Simulation summary

C on O's site next to Mg on Zr's site in monoclinic ZrO2 (P21/c) (charge 0, spin 1, on the O site with 3 Zr at a mean 2.09 Å, about C1 symmetry, nucleus: Zr with 6 O at 2.04 to 2.32 Å and 1 C at 2.52 Å, 2.52 Å from the atom with the most spin) was studied in r2SCAN on HSE06 geometries (remark: the isotropic part is numerically unsure by about 3 MHz; the isotropic part lacks core polarization; in a test radical the isotropic part was over 25% off the all-electron value), where its a_iso(⁹¹Zr) equals -26.5 MHz.